DFT results

| crystal | space group | theory | lowest optical phonon frequency at Γ (imaginary shown as negative) [cm⁻¹] |
|---|---|---|---|
| AgLi | I4_1/amd | LDA | 120.3 |